First-principles data

MnNbOF5·4H2O (P21) | r2SCAN+U+rVV10 | volume 9.9 Å³/atom
RhCu4 (R-3m) | r²SCAN (remark: the magnetic order is undecided) | largest atomic moment 0.26 μB | magnetisation 0.05 T | size of the spin polarisation at Fermi level 25 % | lead of parallel spins over the best other order 3 meV per magnetic atom
ordered Mg0.5Hg0.25Zn0.25S (I-42m) | r2SCAN, without spin-orbit coupling, over all directions | mean electron effective mass 0.24 m_e
La3Ir3O11 (Pn-3), (110) surface plane | r²SCAN (remark: on the O side of (110), next to Ir and O) | energy of H2's fragments side by side in r2SCAN -2.20 eV
monoclinic As2Se3, Zn_As defect | r2SCAN+rVV10, against HSE06's band edges | defect's donor level, below the conduction-band bottom 1.57 eV | defect's acceptor level, above the valence-band top 0.43 eV | peak of the defect's emission 1.40 eV | defect's classical barrier to capture 2.54 eV
Nb11Al4 (P2/m) | r²SCAN | shear modulus 74 GPa | Young's modulus 193 GPa
Na2Ba2Mg15 (R-3m), (10-11) surface plane | r2SCAN+rVV10 | work function 3.25 eV
C2N2 (Pbca), (001) surface | r2SCAN+rVV10 (remark: about 0.5 eV more on a face of like energy) | semilocal electron affinity 4.11 eV | semilocal ionisation energy 8.95 eV